Computed values

We ran r2SCAN+rVV10 on Zr2In2Si3Te (space group P21/m) and found that its volume is 21.6 Å³ per atom.
When HfGeO4 (space group C2) is calculated with HSEsol, the net magnetic moment is 0.00 μB per atom.